First-principles data

SrMnF6 (R-3) by r²SCAN+U => mean Sr Bader volume 17.7 Å3, mean Mn Bader volume 6.1 Å3, mean F Bader volume 15.3 Å3
tetragonal K4TlCl5 (No. 87) by r²SCAN+rVV10 => elastic constant C16 8.8 GPa